{"compound": "SrScHfPt2", "space_group": "I-4m2", "system": "(100) surface, 4.5 Å film", "method": "MACE-MPA-0 (machine-learned potential)", "specific surface energy [J/m^2]": 1.0}
{"compound": "WRhNi6", "space_group": "I4/mmm, tetragonal", "system": "(100)-oriented surface, thickness t = 9.1 Å", "method": "HISS", "remark": "doubtful", "WF [eV]": 4.4}
{"compound": "In6AlPSb6", "space_group": "P1, triclinic", "system": "Cd at the In position (site 3 of 3), 1-in-12 replacement", "method": "MS-B86bl", "computed largest spacing between adjacent energy levels near the Fermi level [eV]": 0.238, "computed HOMO-LUMO gap [eV]": 0.000}
{"compound": "Mg3ZnS3Te", "space_group": "Pm, monoclinic", "method": "DFT-PBEsol", "Debye temperature from elastic constants [K]": 274.9, "mh* (harmonic average over directions) [m_0]": 0.376}
{"compound": "Ba5Ta4O15", "space_group": "P-3m1, trigonal", "system": "Mn at the Ta position (3-fold site), 1-in-4 replacement", "method": "DFT-r2SCAN", "total spin moment ms of the cell [μB]": 2, "maximum spin magnetic moment on a single atom [μB]": 1.812}
{"compound": "CuInSn", "space_group": "F-43m, cubic", "system": "(110)-oriented surface, thickness t = 17.8 Å", "method": "PET-OMAD-S (machine-learned potential)", "specific surface energy [J/m^2]": 0.7}
{"compound": "Nb5Mo4Al", "space_group": "P4/mmm", "method": "DFT-r2SCAN", "cell volume per atom [Å3/atom]": 17}
{"compound": "GaAl2N3", "system": "(010)-oriented film, parent-cubic {110} orientation, thickness of about 14 Å, with replacement of the outermost aluminum by scandium", "method": "HSEsol", "computed minimum direct band gap [eV]": 3.256}
{"compound": "LaRhP", "space_group": "P63/mmc, hexagonal", "system": "As at the P position, 1-in-8 replacement", "method": "r2SCAN-L", "remark": "doubtful: the cell isn't fully relaxed", "density of electronic states g(E) within roughly 0.4 eV on either side of the Fermi level [states/eV per atom]": 0.765}
{"compound": "TiAu2Cu", "space_group": "P4/mmm, tetragonal", "system": "(110)-oriented surface, thickness t = 6.3 Å", "method": "BEEF-vdW", "remark": "doubtful: it includes the strain energy of another functional's geometry", "specific surface energy [J/m^2]": 1.2}
{"compound": "InB4Sb5", "space_group": "Cm, monoclinic", "method": "DFT-HSE06", "density of electronic states g(E) within roughly 0.4 eV on either side of the Fermi level [states/eV per atom]": 0.051}
{"compound": "Mo3Cu4Al4", "space_group": "Cm, monoclinic", "system": "Co at the Cu position (site 4 of 4), 1-in-12 replacement", "method": "r2SCAN+rVV10", "density of electronic states g(E) within roughly 0.4 eV on either side of the Fermi level [states/eV per atom]": 0.507}
{"compound": "UReB3", "space_group": "P63/mmc", "system": "Sc substituting for U, 1 in 12", "method": "r2SCAN+D3(BJ)+SOC", "remark": "doubtful: it includes the strain energy of another functional's geometry", "substitution energy E_sub [eV]": 0.4}
{"compound": "Ba5Au2Ga", "space_group": "Fmmm, orthorhombic", "system": "Ag at the Au position, 1-in-8 replacement", "method": "AM05", "remark": "doubtful: it includes the strain energy of another functional's geometry", "substitution energy E_sub [eV]": 1.0}
{"compound": "SrTiNiAs2", "space_group": "I-4m2, tetragonal", "system": "(100)-oriented surface, thickness t = 5.9 Å", "method": "DFT-HSE06", "density of electronic states g(E) within roughly 0.2 eV on either side of the Fermi level [states/eV per atom]": 0.101, "maximum spin magnetic moment on a single atom [μB]": 0.855}
{"compound": "VSnSe4", "space_group": "C2/m, monoclinic", "method": "DFT-r2SCAN", "density of electronic states g(E) within roughly 0.4 eV on either side of the Fermi level [states/eV per atom]": 0.392, "spin polarization near the Fermi level [%]": 59.43, "maximum spin magnetic moment on a single atom [μB]": 1.381}